Calculated properties

Q: What does LDA give for Tl2BiSbO8 in Immm (remark: doubtful: it includes the strain energy of another functional's geometry)?
A: The ΔE_f is -1.21 eV atom⁻¹.

Q: What does HSE06 give for Mn3Ga in Pmm2?
A: The ΔE_f is 0.06 eV atom⁻¹.

Task: estimate the HSE06 result for Mg4PdCu2 in R-3m.
Answer: ΔE_f -0.28 eV atom⁻¹

Q: What does TPSS give for Pb2ScBiO6 in Fm-3m?
A: The ΔE_f is -1.61 eV atom⁻¹.

Q: What does GAM give for Pb4HgSe5 in I4/mmm?
A: The ΔE_f is -0.33 eV atom⁻¹.

Q: What does PBEsol give for Ti2CoSb in P21/m?
A: The ΔE_f is -0.44 eV atom⁻¹.

Task: estimate the LDA result for Bi3S4 in R-3m.
Answer: ΔE_f -0.32 eV atom⁻¹

Q: What does LDA give for MgNi2Al in P4/mmm?
A: The ΔE_f is -0.45 eV atom⁻¹.

Q: What does LDA give for Bi3SbSeTe5 in R3m (remark: doubtful: it includes the strain energy of another functional's geometry)?
A: The ΔE_f is -0.21 eV atom⁻¹.

Task: estimate the PBEsol result for Ir2Rh4Al3Cd3 in Pmmm.
Answer: ΔE_f -0.54 eV atom⁻¹

Q: What does r2SCAN give for CsCuF3 in P4/mbm?
A: The ΔE_f is -2.34 eV atom⁻¹.

Q: What does PBEsol give for Pt10AlGaAs2 in I4/mmm?
A: The ΔE_f is -0.44 eV atom⁻¹.

Task: estimate the PET-MAD-S 1.6+D3(BJ) (machine-learned potential) result for HI3 in P21/m.
Answer: ΔE_f -0.20 eV atom⁻¹

Task: estimate the SevenNet-l3i5 (machine-learned potential) result for CsBH2F2 in P-4m2 (Pmm2 atomic arrangement with 0% mixed pairs).
Answer: ΔE_f -1.73 eV atom⁻¹

Task: estimate the HSE06 result for Pb7HgSe7Te in P3m1 (remark: doubtful: it includes the strain energy of another functional's geometry).
Answer: ΔE_f -0.42 eV atom⁻¹

Task: estimate the LDA result for Ti6RuCu in I4/mmm (remark: doubtful: it includes the strain energy of another functional's geometry).
Answer: ΔE_f -0.20 eV atom⁻¹

Task: estimate the N12 result for Sc3CuSiSe7 in P63 (remark: doubtful: it includes the strain energy of another functional's geometry).
Answer: ΔE_f -1.02 eV atom⁻¹

Q: What does r2SCAN+D3(BJ) give for Ga8Te5Se3 in Pm (Pm order with 36% unlike pairs)?
A: The ΔE_f is -0.49 eV atom⁻¹.

Task: estimate the TPSS result for CuNCO in Cmcm (remark: doubtful: it includes the strain energy of another functional's geometry).
Answer: ΔE_f 0.41 eV atom⁻¹

Q: What does PBEsol give for B5N2Sb3 in Cm?
A: The ΔE_f is 0.54 eV atom⁻¹.

Q: What does r2SCAN give for TiCo6Ge6 in P6/mmm?
A: The ΔE_f is -0.16 eV atom⁻¹.

Task: estimate the HSE06 result for Pd6TeSe7 in Cm (remark: doubtful: it includes the strain energy of another functional's geometry).
Answer: ΔE_f -0.30 eV atom⁻¹

Q: What does PET-OMAD-S (machine-learned potential) give for ScAuIn5 in P4/mmm?
A: The ΔE_f is -0.25 eV atom⁻¹.

Task: estimate the MACE-MPA-0 (machine-learned potential) result for Sc3AuGa3Ge2 in P-62m.
Answer: ΔE_f -0.65 eV atom⁻¹

Q: What does r2SCAN+D3(BJ) give for LuClAt2 in R3m?
A: The ΔE_f is -1.67 eV atom⁻¹.

Q: What does PBEsol give for Y2VAsO8 in I-4?
A: The ΔE_f is -2.79 eV atom⁻¹.

Task: estimate the HSE06 result for Cr2AlC in R3m.
Answer: ΔE_f 0.33 eV atom⁻¹

Q: What does r2SCAN+D3(BJ) give for C9F5N in P-1?
A: The ΔE_f is -0.32 eV atom⁻¹.

Q: What does PBEsol give for CaMgV4O10 in Amm2?
A: The ΔE_f is -2.53 eV atom⁻¹.

Q: What does r2SCAN+D3(BJ) give for TaPtSe4 in C2/c?
A: The ΔE_f is -0.56 eV atom⁻¹.

Q: What does PET-OMAD-S (machine-learned potential) give for Ta7Zn6 in R-3m?
A: The ΔE_f is -0.06 eV atom⁻¹.

Task: estimate the HSE06 result for V3MoN2 in P3m1.
Answer: ΔE_f -0.76 eV atom⁻¹